First-principles data

With DFT-PBE, we obtain for ordered Si₀.₅Ge₂.₅N₄ [No. 166] (remark: doubtful: it includes the strain energy of another functional's geometry) an energy of mixing from Si3N4 and Ge3N4 in the Fd-3m structure of 1.696 meV/atom.
Calculations on ordered Si₂.₅Ge₀.₅N₄ [No. 166] with MACE-MPA-0 (machine-learned potential) yield an energy of mixing from Si3N4 and Ge3N4 in the Fd-3m structure of 26.05 meV/atom.